Relaxed structures from a DFT study of N on O's site next to a vacancy of In in In2O3 (Ia-3)

They can include metastable forms, forms that only their symmetry keeps from distorting, and reference structures, such as a clean host or a free molecule. Many lattices were held, and may come from another functional. Learned potentials proposed many of the starting structures, and made any amorphous part.

A supercell with the defect (31 In, 1 N and 47 O atoms, net moment 2 μB), relaxed in r2SCAN:
79
Lattice="0 10.157 0 0 0 -10.157 -10.157 0 0" pbc="T T T"
In -0.056 0.059 -10.103
In -10.094 5 -10.088
In -2.646 7.375 -10.057
In -7.535 7.871 -10.071
O -6.526 1.321 -9.187
O -3.63 3.756 -9.191
O -8.707 6.364 -9.172
O -1.458 8.864 -9.17
O -1.348 6.077 -8.868
O -0.992 1.475 -8.807
O -9.157 3.59 -8.801
O -4.139 6.501 -8.786
O -6.023 8.728 -8.792
O -8.811 9.161 -8.83
O -3.748 0.983 -8.733
O -6.408 4.095 -8.733
In 0 7.618 -7.963
In -5.079 2.538 -7.949
In -2.217 0.028 -7.558
In -7.94 5.046 -7.556
In -2.87 5.104 -7.601
In -7.287 10.129 -7.595
In 0.001 2.535 -7.225
In -5.081 7.618 -7.204
O -8.829 0.931 -6.516
O -1.327 4.149 -6.525
O -6.426 6.046 -6.476
O -9.2 6.506 -6.451
O -3.733 9.188 -6.476
O -6.054 1.413 -6.433
O -4.103 3.665 -6.435
O -0.961 8.724 -6.449
O -1.411 1.355 -6.05
O -8.75 3.723 -6.046
O -3.639 6.44 -6.045
O -6.516 8.792 -6.043
In -7.617 2.197 -5.099
In -2.543 2.879 -5.104
In -5.077 5.091 -5.084
In -5.084 10.143 -5.082
In -0.014 5.143 -5.026
In -7.68 7.272 -4.989
In -2.478 7.962 -4.986
In -10.146 10.091 -5.028
O -3.686 1.37 -4.14
O -6.475 3.709 -4.139
O -1.538 6.318 -4.106
O -8.621 8.916 -4.116
O -9.169 1.473 -3.754
O -0.994 3.601 -3.758
O -8.703 5.879 -3.752
O -1.455 9.357 -3.751
O -6.391 0.974 -3.655
O -3.775 4.1 -3.656
O -5.998 6.488 -3.708
O -4.158 8.749 -3.707
In -5.083 2.536 -2.911
In -7.941 0.009 -2.638
In -2.894 0.039 -2.57
In -7.263 5.045 -2.568
In -2.227 5.057 -2.642
In -10.156 2.54 -2.232
In -5.081 7.621 -2.2
O -1.353 1.041 -1.397
O -8.806 4.047 -1.393
O -3.564 6.108 -1.379
O -6.58 9.137 -1.382
O -4.12 1.435 -1.341
O -6.038 3.646 -1.342
O -0.381 7.19 -1.255
N -9.711 8.122 -1.249
O -8.741 1.202 -0.998
O -1.411 3.886 -0.999
O -6.427 6.388 -0.954
O -3.726 8.853 -0.955
In -5.115 0.024 0.001
In -2.55 2.233 -0.003
In -7.604 2.84 -0.005
In -5.045 5.054 0.001

A supercell with the defect (31 In, 1 N and 47 O atoms, net moment 2 μB), relaxed in HSE06:
79
Lattice="0 10.157 0 0 0 -10.157 -10.157 0 0" pbc="T T T"
In -5.118 0.026 -10.153
In -5.044 5.051 -10.153
In -0.058 0.065 -10.097
In -10.091 4.989 -10.077
In -7.529 7.867 -10.066
In -2.659 7.38 -10.044
O -6.529 1.32 -9.183
O -3.627 3.756 -9.188
O -8.702 6.36 -9.168
O -1.465 8.865 -9.166
O -1.344 6.083 -8.872
O -1 1.477 -8.809
O -9.15 3.586 -8.801
O -4.137 6.498 -8.78
O -6.03 8.728 -8.789
O -8.815 9.156 -8.832
O -3.753 0.99 -8.731
O -6.404 4.087 -8.73
In 0 7.618 -7.964
In -5.079 2.537 -7.943
In -2.222 0.026 -7.557
In -7.936 5.049 -7.554
In -2.868 5.102 -7.599
In -7.291 10.129 -7.594
In 0 2.533 -7.228
In -5.083 7.618 -7.2
O -8.831 0.934 -6.516
O -1.326 4.146 -6.528
O -6.423 6.05 -6.47
O -9.197 6.507 -6.453
O -0.966 8.723 -6.452
O -3.737 9.184 -6.473
O -6.063 1.412 -6.433
O -4.096 3.665 -6.434
O -1.413 1.357 -6.064
O -8.749 3.72 -6.061
O -3.641 6.439 -6.051
O -6.516 8.794 -6.049
In -7.618 2.203 -5.102
In -2.542 2.874 -5.105
In -5.075 5.091 -5.082
In -5.085 10.144 -5.082
In -0.016 5.143 -5.03
In -7.68 7.274 -4.987
In -2.479 7.96 -4.987
In -10.143 10.091 -5.03
O -3.693 1.373 -4.137
O -6.468 3.707 -4.134
O -1.544 6.311 -4.108
O -8.615 8.923 -4.114
O -9.161 1.479 -3.756
O -1 3.598 -3.759
O -8.682 5.856 -3.778
O -1.476 9.379 -3.778
O -6.389 0.982 -3.66
O -3.776 4.094 -3.659
O -5.996 6.485 -3.704
O -4.16 8.752 -3.704
In -5.082 2.537 -2.911
In -7.933 0.017 -2.642
In -2.898 0.042 -2.572
In -7.259 5.042 -2.569
In -2.234 5.053 -2.646
In -10.156 2.54 -2.234
In -5.08 7.622 -2.199
O -1.355 1.044 -1.392
O -8.804 4.045 -1.386
O -3.554 6.11 -1.37
O -6.587 9.136 -1.375
O -4.116 1.434 -1.34
O -6.042 3.646 -1.34
O -0.36 7.203 -1.257
N -9.704 8.128 -1.24
O -8.747 1.201 -1.005
O -1.404 3.89 -1.006
O -6.416 6.389 -0.955
O -3.738 8.852 -0.956
In -2.552 2.232 -0.003
In -7.602 2.84 -0.004

A supercell with the defect (31 In, 1 N and 47 O atoms, net moment 2 μB), relaxed in PBEsol:
79
Lattice="0 10.157 0 0 0 -10.157 -10.157 0 0" pbc="T T T"
In -0.047 0.058 -10.102
In -10.094 4.987 -10.081
In -7.544 7.882 -10.075
In -2.661 7.377 -10.048
O -6.524 1.321 -9.18
O -3.634 3.751 -9.19
O -8.715 6.364 -9.171
O -1.456 8.855 -9.167
O -1.349 6.079 -8.887
O -0.994 1.467 -8.805
O -9.153 3.584 -8.796
O -4.143 6.493 -8.781
O -6.025 8.726 -8.793
O -8.811 9.163 -8.804
O -3.747 0.982 -8.735
O -6.41 4.092 -8.735
In 0 7.617 -7.963
In -5.081 2.534 -7.949
In -2.218 0.021 -7.559
In -7.944 5.043 -7.556
In -2.871 5.098 -7.604
In -7.286 10.128 -7.59
In 0 2.529 -7.223
In -5.084 7.616 -7.203
O -8.831 0.932 -6.507
O -1.328 4.146 -6.526
O -6.43 6.047 -6.472
O -3.734 9.18 -6.471
O -6.058 1.41 -6.431
O -4.102 3.665 -6.438
O -9.203 6.498 -6.449
O -0.969 8.719 -6.444
O -1.412 1.35 -6.051
O -8.756 3.722 -6.044
O -3.64 6.435 -6.048
O -6.516 8.789 -6.044
In -7.623 2.192 -5.096
In -2.547 2.875 -5.107
In -5.079 5.088 -5.086
In -5.088 10.14 -5.081
In -0.018 5.138 -5.022
In -7.681 7.267 -4.991
In -2.483 7.956 -4.983
In -10.149 10.089 -5.027
O -3.692 1.366 -4.141
O -6.478 3.708 -4.139
O -1.54 6.313 -4.095
O -8.625 8.911 -4.121
O -0.999 3.596 -3.758
O -6.4 0.971 -3.659
O -9.173 1.465 -3.749
O -3.782 4.089 -3.663
O -8.713 5.89 -3.744
O -6 6.485 -3.71
O -4.157 8.747 -3.708
O -1.449 9.34 -3.743
In -5.09 2.529 -2.912
In -2.893 0.04 -2.575
In -7.264 5.046 -2.572
In -2.24 5.043 -2.643
In -7.949 10.154 -2.632
In -10.155 2.538 -2.227
In -5.084 7.623 -2.198
O -1.354 1.04 -1.394
O -8.808 4.052 -1.389
O -3.567 6.106 -1.375
O -6.565 9.145 -1.381
O -4.118 1.432 -1.344
O -6.043 3.647 -1.345
O -0.279 7.31 -1.337
N -9.619 8.231 -1.232
O -8.736 1.214 -0.999
O -1.411 3.882 -1.002
O -6.429 6.391 -0.957
O -3.724 8.852 -0.961
In -5.115 0.024 0
In -2.551 2.226 -0.003
In -7.601 2.84 -0.007
In -5.05 5.052 -0.001

A supercell with the defect (31 In, 1 N and 47 O atoms, net moment 2 μB), relaxed in RPBE:
79
Lattice="0 10.157 0 0 0 -10.157 -10.157 0 0" pbc="T T T"
In -0.05 0.05 -10.117
In -10.095 4.996 -10.095
In -2.645 7.373 -10.066
In -7.551 7.881 -10.089
O -6.536 1.316 -9.183
O -3.62 3.76 -9.19
O -8.705 6.359 -9.178
O -1.463 8.862 -9.175
O -1.343 6.077 -8.879
O -0.988 1.477 -8.812
O -9.159 3.578 -8.803
O -4.144 6.508 -8.789
O -6.022 8.716 -8.8
O -8.817 9.164 -8.817
O -3.752 0.978 -8.728
O -6.404 4.099 -8.727
In -5.079 2.536 -7.951
In 0 7.616 -7.965
In -2.216 0.025 -7.561
In -7.943 5.043 -7.557
In -2.867 5.107 -7.604
In -7.287 10.124 -7.595
In 0 2.53 -7.22
In -5.083 7.617 -7.202
O -8.84 0.92 -6.519
O -1.316 4.158 -6.534
O -6.423 6.044 -6.481
O -3.738 9.186 -6.481
O -6.054 1.419 -6.427
O -4.104 3.658 -6.432
O -9.2 6.511 -6.443
O -0.968 8.71 -6.44
O -1.418 1.344 -6.039
O -8.746 3.729 -6.033
O -3.621 6.435 -6.038
O -6.534 8.793 -6.035
In -7.621 2.187 -5.096
In -2.545 2.883 -5.106
In -5.075 5.09 -5.085
In -5.089 10.14 -5.082
In -0.011 5.147 -5.016
In -7.685 7.266 -4.979
In -2.476 7.961 -4.974
In -10.153 10.082 -5.02
O -3.677 1.361 -4.145
O -6.489 3.715 -4.143
O -1.513 6.339 -4.076
O -8.646 8.891 -4.098
O -9.178 1.472 -3.758
O -0.99 3.594 -3.763
O -8.747 5.925 -3.693
O -5.998 6.497 -3.719
O -4.158 8.737 -3.717
O -1.413 9.307 -3.692
O -6.395 0.964 -3.643
O -3.78 4.103 -3.646
In -5.087 2.532 -2.912
In -2.887 0.035 -2.574
In -7.269 5.051 -2.572
In -2.221 5.061 -2.639
In -7.959 10.149 -2.631
In -10.154 2.539 -2.228
In -5.082 7.622 -2.197
O -1.347 1.037 -1.407
O -8.813 4.054 -1.402
O -3.574 6.107 -1.387
O -0.333 7.256 -1.36
O -6.563 9.144 -1.392
O -4.12 1.443 -1.338
O -6.039 3.637 -1.339
N -9.658 8.182 -1.29
O -8.725 1.204 -0.996
O -1.425 3.889 -0.997
O -6.442 6.383 -0.958
O -3.71 8.861 -0.962
In -5.117 0.024 -0.003
In -2.548 2.229 -0.004
In -7.603 2.84 -0.008
In -5.046 5.053 -0.003
